Computed values

Q: What does r2SCAN give for SnRuSc (#189)?
A: The density is 7.81 g/cm³, the energy above competing phases is 66 meV/atom, the cohesive energy is 5.04 eV/atom and the states at Fermi level is 0.29 per eV per atom.

Q: What does r2SCAN+rVV10 give for NiTa2Se2S3 (Cmcm)?
A: The density is 6.75 g/cm³.

Experiment gives Ta2C (P-3m1) a density of 15.05 g/cm³ (Mo2C type, x-ray). Experiment gives Ta2C (hexagonal) a cohesive energy of 8.58 eV per atom (atomization energy from thermochemical data at 298 K).
Q: What does r2SCAN+rVV10 give for anti-CdI2-type Ta2C?
A: The density is 15.09 g/cm³, the energy above competing phases is -107 meV/atom, the cohesive energy is 8.84 eV/atom and the states at Fermi level is 0.21 per eV per atom.

Task: estimate the r2SCAN+D4 result for SbPO2F4 (#5).
Answer: density 3.56 g/cm³